DFT results

Crystal  Space group  System  Theory  Result
La4S2TeSeH4  C2/m  +1.6% biaxial strain parallel to (001)  mBEEF  calculated band gap 2.51 eV
Cd2Zn4S3Te3  P3m1  -  LAK  calculated smallest direct gap 0.556 eV
SrGaAlTeSe3  Aem2  -  HISS  calculated smallest direct gap 2.976 eV
Zr4TiGa  P4/mmm  -  r²SCAN  density 6.399 g/cm³; mean distance to the nearest neighbour 2.988 Å; lattice constant a 3.126 Å; lattice constant c 12.81 Å; mean distance from the Ga site to its 12 nearest neighbours 3.002 Å
YZrSnC  P-6m2  -  r²SCAN  formation energy -0.81 eV per atom
K3H2F  Immm  -  SevenNet-l3i5 (machine-learned potential)  bulk modulus 22 GPa
manganese aluminum  P4/mmm  under 5 GPa  PBEsol  change in volume -2.809 %
In2Ga2Sb3As  P3m1  -  HSE06  volume 30.5 Å³ per atom